We ran r2SCAN-D4/SMD//B3LYP-D4 on the aqueous cleavage of the Ge-O bond of Ge(OH)3-OSiH3 (a cluster model of SiGe's oxide) by oxalic acid (3 further explicit waters, etchant at 1 mol/L, associative path) (remark: this method missed its lab check) and found that its free energy of the product complex with respect to the isolated reactants at 25 °C is 9.0 kJ/mol.

When carbon-site rhenium (Re_C) in 3C-silicon carbide (charge state +1, 2 unpaired electrons, off-center Re, free-carrier scattering neglected, defect concentration 1 × 10²⁰ cm⁻³) is calculated with PBEsol (partly with r2SCAN force constants) + T-matrix and Boltzmann transport (remark: the same calculation in r2SCAN missed its lab check on dopants that give free carriers; leaves out scattering by the defect's spin or reorientation; from a small supercell, whose images affect the defect strongly), the average defect scattering rate of 2 THz phonons from mass contrast alone is 5.0 ns⁻¹, the average defect scattering rate of 3 THz phonons from mass contrast alone is 76 ns⁻¹, the average defect scattering rate of 4 THz phonons from mass contrast alone is 800 ns⁻¹, the average defect scattering rate of 6 THz phonons from mass contrast alone is 110 ns⁻¹, the average defect scattering rate of 8 THz phonons from mass contrast alone is 66 ns⁻¹ and the average defect scattering rate of 12 THz phonons from mass contrast alone is 94 ns⁻¹.

When Pca2_1 Hf0.5Zr0.5O2:La with 6.25% La on the cation sublattice and 1.56% compensating plus 1.56% uncompensated V_O on the O sublattice (zero external stress, single Hf15Zr15La2O62 SQS cell, concerted ferroelectric switching by O migration across the cation layers via Pbcm) is calculated with r2SCAN+rVV10 (remark: not checked against measurements; an electronic state is unsure), the activation barrier for ferroelectric switching is 133.8 meV per formula unit, the energy of the switched state referenced to the as-built state, dopants staying on the same sites is 3.8 meV per formula unit and the spontaneous polarisation along c, taken as half the switched charge is 69.6 μC/cm².

We ran harmonic transition-state theory on optB88-vdW//rev-vdW-DF2 on the reaction Ir(hfac)(CO)2* → Ir(CF3C(O)CC(CF3)O)(CO)2* + H* on Ir(111) precovered with 11.2 Al per nm² (1.61 nm² cell, hfac: hexafluoroacetylacetonate) (remark: the same calculation in rev-vdW-DF2 missed its lab check on clean surfaces' barriers; the surface itself rearranges; it may split as it lands; the layer rearranges into a higher form than its reference, and a lower one may exist; the search may have missed a lower arrangement of the layer; only an estimate, as no saddle converged; may be too fast, as any rise to the separated fragments isn't counted; further bonds break past the saddle) and found that its log10 k_fwd (s⁻¹) at 200 °C is -8.8, its log10 k_fwd (s⁻¹) at 300 °C is -4.8 and its log10 k_fwd (s⁻¹) at 400 °C is -2.0.

When the band of the symmetric Si-N stretch of N bonded to two C and Si (mixed with the symmetric N-C stretch of CH3 bonded to N; one mode per cell) at the reacting site after the step O-SiMe3* + SiH(NMe2)3 → O-SiH(NMe2)2* + SiMe3(NMe2) (earlier: SiMe3(NMe2) binds at O-H and loses NMe2 as HNMe2) on α-cristobalite SiO2(101) with 4.9 single silanols per nm² (1.6 nm² cell) is calculated with r2SCAN+rVV10 (remark: the product may have lower forms), the mean bond distance of the stretching bonds is 1.732 Å, the Cartesian harmonic force constant k coupling the two atoms along their bond is 19.6 eV/Å² and the share of the assigned vibration in the band is 47 %.

When vanadium aluminum carbide (P63/mmc, No. 194) (MAX-phase structure under uniaxial tensile stress along [2-1-10], lateral and shear stresses relaxed to zero) is calculated with r2SCAN (remark: run without spin, though a magnetic state lies lower at the highest stress), the strain energy at 15% tensile strain is 186.2 meV atom⁻¹ and the strain energy at 17.5% tensile strain is 239.2 meV atom⁻¹.

When F at an interstitial site in amorphous In-Ga oxide (In:Ga = 1:2 at. ratio) (site where it relaxes to a fluoride ion in the -1 charge state, d(F–Ga) = 1.98 Å, d(F–In) = 2.17, 2.29 Å, EF = EC, μ_F = ½E(F2)) is calculated with HSE06 (remark: a learned potential made the glass; not checked against measurements; one site in one model; includes a lasting rearrangement of the glass), the formation energy at charge -1 is -3.00 eV.

We ran r2SCAN ΔSCF on r2SCAN+rVV10 geometries on a surface Hf atom (bonded to 4 O and 2 F, and to Cl of the adsorbate; 1.0 Å below the adsorbate-free surface's top heavy atom) beside intact adsorbed BCl3 on fluorinated monoclinic HfO2(001), with 7.6 bridging F per nm² (coverage 0.95 per nm²) (remark: its lab check passed, but had no case like this; one of several forms of this termination; the surface is metastable, as it has a lower form; partly dissociated, with a bond stretched by over 18%; its calibration, in a metal, may not carry over; less sure for a transition metal in a compound) and found that its Hf 4f7/2 core-level binding energy (CLBE, from the surface's pre-adsorption vacuum level, aligned to one measured peak) is 23.07 eV.